| Formula | Theory | Remark | Result |
|---|---|---|---|
| a single C adatom on Ag(100) | transition-state theory on RPBE | the same calculation in r2SCAN+rVV10 missed its lab check on barriers; the saddle lies beneath the surface; the prefactor is assumed, and may be tenfold off | rate per path of hopping in the easiest direction (25 °C) 24 s⁻¹; rate per path of hopping in the easiest direction (100 °C) 5900 s⁻¹; rate per path of hopping in the easiest direction (250 °C) 3.4e+06 s⁻¹; rate per path of hopping in the easiest direction (400 °C) 1.2e+08 s⁻¹ |
| a single Au adatom on Al(100) | transition-state theory on RPBE with r2SCAN+rVV10's prefactor | the same calculation in r2SCAN+rVV10 missed its lab check on barriers | rate per path of hopping in the easiest direction (25 °C) 0.81 s⁻¹; rate per path of hopping in the easiest direction (100 °C) 270 s⁻¹; rate per path of hopping in the easiest direction (250 °C) 210000 s⁻¹; rate per path of hopping in the easiest direction (400 °C) 8.1e+06 s⁻¹ |
| isolated Ti adatom on W(110) under 1.5% biaxial compressive strain | transition-state theory on r2SCAN+rVV10 | not checked against measurements | rate per path of hopping in the easiest direction (25 °C) 33000 s⁻¹; rate per path of hopping in the easiest direction (100 °C) 1.3e+06 s⁻¹; rate per path of hopping in the easiest direction (250 °C) 8.8e+07 s⁻¹; rate per path of hopping in the easiest direction (400 °C) 9.1e+08 s⁻¹ |
| chromium adatom on platinum (111) | transition-state theory on PBEsol with r2SCAN+rVV10's prefactor | the same calculation in r2SCAN+rVV10 missed its lab check on barriers; only a scale, as the barrier is under 3 kT | rate per path of hopping in the easiest direction (400 °C) 2.1e+11 s⁻¹ |
| one Ni atom adsorbed on the Cu(110) slab with an applied equibiaxial tensile strain of 1.5% | transition-state theory on r2SCAN+rVV10 | not checked against measurements; the adatom is metastable, as it's lower once it enters or rearranges the surface | rate per path of hopping in the easiest direction (25 °C) 1.7e+07 s⁻¹; rate per path of hopping in the easiest direction (100 °C) 1.9e+08 s⁻¹; rate per path of hopping in the easiest direction (250 °C) 2.9e+09 s⁻¹; rate per path of hopping in the easiest direction (400 °C) 1.3e+10 s⁻¹ |